DFT results

Crystal, Case, Method, Remark, Result
"a 2-atom Cu cluster on bare θ-TaN(0001), ending in Ta", lowest flat-lying form, PBEsol, -, shortest Cu-Cu distance within the cluster 2.65 Å; shortest distance to a surface Ta atom 2.51 Å; net Bader charge on the cluster -0.77 e; net Hirshfeld spin moment on the cluster 0.0 μB; adhesion energy against the free cluster frozen in this shape (positive if bound) 6.42 eV
supported Cu_5 cluster on bare TiN(100), lowest-energy 3D or upright configuration, r2SCAN+rVV10, -, shortest Cu-Cu distance within the cluster 2.33 Å; shortest distance to a surface N atom 1.95 Å; net Bader charge on the cluster -0.27 e; net Hirshfeld spin moment on the cluster 0.0 μB; adhesion energy against the free cluster frozen in this shape (positive if bound) 6.32 eV
Cu_2 on single-layer WSe2, lowest-energy 3D or upright configuration, r2SCAN+rVV10, -, shortest Cu-Cu distance within the cluster 2.22 Å; shortest distance to a surface Se atom 2.38 Å; net Bader charge on the cluster 0.07 e; net Hirshfeld spin moment on the cluster 0.0 μB; adhesion energy against the free cluster frozen in this shape (positive if bound) 1.44 eV
"4-atom Cu cluster on the β-Si3N4(10-10) surface with NH2 and NH groups at 4.5 and 4.5 per nm², respectively", lowest-energy flat-lying configuration, r2SCAN+rVV10, may include a change of the surface itself, shortest Cu-Cu distance within the cluster 2.34 Å; shortest distance to a surface N atom 2.05 Å; net Bader charge on the cluster -0.06 e; net Hirshfeld spin moment on the cluster 0.0 μB; adhesion energy against the free cluster frozen in this shape (positive if bound) 3.49 eV
"a 2-atom Cu cluster on Si(100)-(2×1), with one NH2 and one H on each dimer, and every NH2 on the same side of the row", lowest heaped or upright form, r2SCAN+rVV10, "may include a change of the surface itself; the heaped form may be barely stable, or a saddle", shortest Cu-Cu distance within the cluster 2.25 Å; shortest distance to a surface H atom 2.23 Å; net Bader charge on the cluster -0.16 e; net Hirshfeld spin moment on the cluster 0.0 μB; adhesion energy against the free cluster frozen in this shape (positive if bound) 1.80 eV
a 6-atom Cu cluster on bare bixbyite In2O3(111), lowest flat-lying form, r2SCAN+rVV10, -, shortest Cu-Cu distance within the cluster 2.35 Å; shortest distance to a surface O atom 1.89 Å; net Bader charge on the cluster 0.83 e; net Hirshfeld spin moment on the cluster 0.4 μB; adhesion energy against the free cluster frozen in this shape (positive if bound) 6.51 eV
Cu3/Rh(111), lowest-energy flat-lying configuration, PBEsol, -, shortest Cu-Cu distance within the cluster 2.48 Å; shortest distance to a surface Rh atom 2.49 Å; net Bader charge on the cluster 0.37 e; net Hirshfeld spin moment on the cluster 0.0 μB; adhesion energy against the free cluster frozen in this shape (positive if bound) 7.25 eV
Cu 6-atom cluster on dimerized Ge(100)-(2×1) carrying a single H on every dimer atom, lowest-energy 3D or upright configuration, r2SCAN+rVV10, -, shortest Cu-Cu distance within the cluster 2.31 Å; shortest distance to a surface H atom 1.61 Å; net Bader charge on the cluster 0.33 e; net Hirshfeld spin moment on the cluster 0.0 μB; adhesion energy against the free cluster frozen in this shape (positive if bound) 5.18 eV